* Nb_5/O-TiN(111) (full O layer on the next N sites), lowest-energy 3D or upright configuration: r2SCAN+rVV10 (remark: an idealized termination) shortest Nb-Nb distance in the cluster 2.42 Å, nearest-neighbour distance to surface O 2.03 Å, cluster charge by Bader (QTAIM) partitioning 3.61 e, sum of the Hirshfeld spin moments of the cluster atoms 0.0 μB, cluster–support adhesion energy, E_adh (gas-phase cluster fixed in the adsorbed geometry as reference, positive for binding) 9.84 eV